DFT results

Fe substituting for Al in In3AlP4 [R3m] (1 in 4) was studied in DFT-LDA (remark: doubtful), where its substitution energy equals 2.66 eV.
Within PET-MAD-S 1.6+D3(BJ) (machine-learned potential), a Ge-on-Ga substitution in AlGaIn2Sb4 [P1, No. 1] (1 of 4 replaced) is found to have a substitution energy of 0.81 eV.
Within DFT (PBEsol), Pt substituting for Ru in ThRu2 [I41/amd] (under +1% of biaxial strain in the (001) plane, 1 in 16) is found to have a substitution energy of -1.32 eV.
Mo substituting for Hf in Ta2Hf2CN3 [P-6m2] (1 in 8) was studied in DFT (r2SCAN), where its substitution energy equals 2.67 eV.
Pb substituting for Tl in Li3TlTe3 [Pm-3m] (1 in 8) was studied in MACE-MPA-0 (machine-learned potential), where its substitution energy equals -0.12 eV.
Within DFT-LDA, Hg substituting for Au in AuCuO [Cmme] (1 in 8) is found to have a substitution energy of -0.27 eV.
Within DFT-LDA, a Br-on-Te substitution (site 4 of 8) in Mo3VTe8 [Pm, No. 6] (1 of 16 replaced) (remark: doubtful: it includes the strain energy of another functional's geometry) is found to have a substitution energy of -0.66 eV.
An As-on-P substitution in Cd2CaP2 [P-3m1, No. 164] (1 of 12 replaced) was studied in DFT (PBEsol), where its substitution energy equals 0.05 eV.
Cl substituting for O (site 2 of 3) in Mg3CdO4 [P4/mmm] (under -1% of biaxial strain in the (001) plane, 1 in 16) was studied in DFT (PBEsol), where its substitution energy equals 4.95 eV.
Within DFT (PBE), a S-on-F substitution (site 2 of 3) in Li6F5Cl [P2/m, No. 10] (1 of 10 replaced) is found to have a substitution energy of 5.55 eV.
Within DFT-LDA, a Hg-on-In substitution in InSc3N4 [I4/mmm, No. 139] (1 of 4 replaced) (remark: doubtful: it includes the strain energy of another functional's geometry) is found to have a substitution energy of 2.89 eV.
A Zn-on-Al substitution in antiperovskite AlSc3N (1 of 7 replaced) was studied in DFT (PBEsol), where its substitution energy equals 0.45 eV.
A Pb-on-Al substitution in AlOs2W [Fm-3m, No. 225] (1 of 8 replaced) was studied in optB86b-vdW (remark: doubtful: it includes the strain energy of another functional's geometry), where its substitution energy equals 4.53 eV.
Within DFT (r2SCAN), Cu substituting for Ca (site 1 of 3) in CaZnO2 [P3m1] (1 in 12) is found to have a substitution energy of 5.26 eV.
Within PBE+D3(BJ), Sn substituting for In (site 2 of 2) in InGa3Se4 [P3m1] (1 in 6) is found to have a substitution energy of 1.11 eV.
Within PET-OMat-S+D3(BJ) (machine-learned potential), an Al-on-Si substitution in orthorhombic silicon disulfide [Ibam, No. 72] (1 of 16 replaced) is found to have a substitution energy of -0.17 eV.
Within PBE+D3(BJ), As substituting for Se in SnSSe [P-3m1] (1 in 8) (remark: doubtful) is found to have a substitution energy of 1.58 eV.
Zn substituting for Si (next to 2 Mo, 4 Pt and 2 Si) in MoPt2Si3 [Pmc21] (1 in 12) was studied in DFT (PBEsol), where its substitution energy equals 1.05 eV.
Within DFT (PBEsol), an Ag-on-Li substitution in NbLi3S4 [P-43m, No. 215] (1 of 12 replaced) is found to have a substitution energy of 1.66 eV.
Within DFT (r2SCAN), a C-on-N substitution in rocksalt zirconium nitride [Fm-3m, No. 225] (1 of 16 replaced) is found to have a substitution energy of 1.42 eV.
A B-on-C substitution in MoTiC2 [R-3m, No. 166] (1 of 14 replaced) was studied in DFT (PBEsol), where its substitution energy equals 0.12 eV.
An Al-on-Sn substitution in wurtzite tin carbide (1 of 18 replaced) was studied in PET-OMat-S (machine-learned potential), where its substitution energy equals -0.98 eV.
A Ge-on-P substitution (site 1 of 4) in SnCu4P10 [R3m, No. 160] (1 of 20 replaced) was studied in DFT (PBEsol), where its substitution energy equals 1.05 eV.
Ta substituting for W (site 4 of 4) in W4S5Se3 [P3m1] (1 in 12) was studied in PBE+D3(BJ), where its substitution energy equals -0.61 eV.